Calculated properties

| Formula | Symmetry | Case | Functional | Result |
|---|---|---|---|---|
| ordered Cd0.8Hg0.2Se0.4Te0.6 (010) surface | R3m, #160 | 9.0-Å-thick slab | HSEsol | calculated Eg^dir 1.860 eV |
| Ti6Sn2O | P-3m1 | (0001) surface, 4.7 Å film | DFT-PBEsol | calculated VBM–CBM gap 0.00 eV |
| Mg2Ni3B | R-3m, #166 | neutral B self-interstitial (B_i), 24 atoms per supercell | r²SCAN+rVV10 | DOS near EF (about ±0.4 eV) 0.386 states/eV per atom |
| Co5NiGa6 | - | slab model of the (010) surface, t_film ≈ 12 Å, surface ∥ parent {110}_cubic, outermost Co → Ru | DFT (r2SCAN) | work function φ 4.81 eV |